DFT-PBEsol predicts that oxygen substituting for nitrogen in wurtzite aluminum nitride (1/18 substitution) (remark: doubtful) has a total spin magnetic moment of the cell of 0.297 Bohr magnetons and a maximum spin magnetic moment on a single atom of 0.015 Bohr magnetons.

AM05+U gives gold substituting for nickel in Na2NiO2 in C2/m (1/7 substitution) a total spin magnetic moment of the cell of 0.999 Bohr magnetons and a maximum spin magnetic moment on a single atom of 0.396 Bohr magnetons.

DFT (LDA) gives a neutral mercury vacancy in HgS2Zn in P3m1 (calculated in a cell of 36 atoms) (remark: doubtful) a total spin magnetic moment of the cell of 0.262 Bohr magnetons and a maximum spin magnetic moment on a single atom of 0.035 Bohr magnetons.

optB88-vdW gives bismuth substituting for molybdenum (site 2 of 3) in Mo3S8W in Pmm2 (1/6 substitution) (remark: doubtful) a total spin magnetic moment of the cell of 0.083 Bohr magnetons and a maximum spin magnetic moment on a single atom of 0.021 Bohr magnetons.

DFT-PBEsol gives carbon substituting for nitrogen in Al3GaN4 in P-43m (1/16 substitution) (remark: doubtful) a total spin magnetic moment of the cell of 1 Bohr magnetons.

DFT-PBE gives S substituting for Br (2-fold site) in Cd2YBiO4Br2 in Pm (25% S) a total spin magnetic moment of the cell of 1 Bohr magnetons and a maximum spin magnetic moment on a single atom of 0.292 Bohr magnetons.

DFT-PBE gives phosphorus substituting for oxygen (site 3 of 5) in coesite (silica) (1/16 substitution) a total spin magnetic moment of the cell of 1 Bohr magnetons and a maximum spin magnetic moment on a single atom of 0.390 Bohr magnetons.

DFT-PBE predicts that Ag substituting for Hg (next to 3 Sb) in K2Hg2BiSb in P-6m2 (1 in 8) (remark: doubtful) has a total spin magnetic moment of the cell of 0.000 Bohr magnetons and a maximum spin magnetic moment on a single atom of 0.000 Bohr magnetons.

DFT-PBE predicts that a neutral Hf vacancy in HfTiO4 in C2/m (36-atom cell) (remark: doubtful: the moment doesn't fit the electron count, so bands are partly filled on this k-mesh) has a total spin magnetic moment of the cell of 2.296 Bohr magnetons and a maximum spin magnetic moment on a single atom of 0.854 Bohr magnetons.

DFT-PBE gives a neutral interstitial lithium atom in InO7ScSi2 in C2 (calculated in a cell of 33 atoms) a total spin magnetic moment of the cell of 0.926 Bohr magnetons.

DFT-PBEsol predicts that a neutral fluorine vacancy in rock-salt cesium fluoride (calculated in a cell of 32 atoms) has a total spin magnetic moment of the cell of 1 Bohr magnetons and a maximum spin magnetic moment on a single atom of 0.018 Bohr magnetons.

DFT-PBE gives oxygen substituting for nitrogen in Al2Ga2NP3 in C2 (1/4 substitution) (remark: doubtful) a total spin magnetic moment of the cell of 0.218 Bohr magnetons and a maximum spin magnetic moment on a single atom of 0.021 Bohr magnetons.

DFT-PBE gives nitrogen substituting for oxygen (site 3 of 3) in BST50 in Amm2 (16.7% N doping) a total spin magnetic moment of the cell of 1 Bohr magnetons and a maximum spin magnetic moment on a single atom of 0.248 Bohr magnetons.

DFT-HSE06 gives phosphorus substituting for tellurium in BiKTe2 in R-3m (biaxial ε∥ = -0.8% on (0001), doping level 1/14) (remark: doubtful) a total spin magnetic moment of the cell of 1 Bohr magnetons.

DFT-r2SCAN predicts that a neutral lanthanum vacancy in Al2LaO6Y in R32 (calculated in a cell of 40 atoms) has a total spin magnetic moment of the cell of 3 Bohr magnetons and a maximum spin magnetic moment on a single atom of 0.364 Bohr magnetons.

DFT-r2SCAN gives antimony substituting for silicon in sinoite (disilicon dinitride oxide) (1/12 substitution) a total spin magnetic moment of the cell of 0.999 Bohr magnetons and a maximum spin magnetic moment on a single atom of 0.229 Bohr magnetons.